First-principles data

Zr2CO (No. 166) / r²SCAN / a 3.281 Å / lattice constant c 16.29 Å / crystal density 6.903 g/cc / mean NN distance 2.300 Å / shortest C–X distance (X in the first shell) 2.268 Å / longest center-to-vertex distance in the C coordination polyhedron 2.268 Å
Ca3SeTe2 (Immm) / PET-MAD-S 1.6 (machine-learned potential) / compression modulus 43 GPa
Ga2In2TeSe5 (No. 8) / rVV10 / formation energy from the elements -0.46 eV atom⁻¹
SnCd3Se2Te2 (R3m) / N12 (remark: doubtful: it includes the strain energy of another functional's geometry) / formation energy from the elements -0.29 eV atom⁻¹
tau-AlMn, -2.4% biaxial strain in the (110) plane, other dimensions held / HSE03 / net magnetic moment μ 1.80 μ_B/atom
VAlSr2O6 (No. 225) / MS2 (remark: doubtful) / reciprocal of the direction-averaged inverse hole effective mass 1.079 m_0
PbZnLi2O4 (No. 121) / GGA-PBEsol / effective mass of electrons 0.24 m_0
IrAl3 (P-3m1) / WC / electronic density of states near the Fermi level (within about 0.2 eV) 0.410 states/eV per atom